rock-salt TaC(001) slab (space group Fm-3m, cubic), film 4.4 angstroms in thickness / DFT (PBE) (remark: doubtful: it includes the strain energy of another functional's geometry) / surface energy: 1.70 J/m² [measured: TaC (phase not stated): mean surface energy = 1.29 J/m² (1373 K)]
ordered MoS1.5Se0.5 (space group P21/m, monoclinic) / r²SCAN+D3(BJ) / energy of formation: -0.98 eV per atom
Ta2WMo2(100) slab (space group C2/m, monoclinic), film 19.4 angstroms in thickness / DFT (r2SCAN) / density of states within about 0.2 eV of the Fermi level: 0.559 states/eV per atom
ordered Al0.5In0.5P0.25As0.75 (space group Amm2, orthorhombic) / DFT (PBEsol) / mean distance from Al to its 4 nearest neighbours: 2.454 Å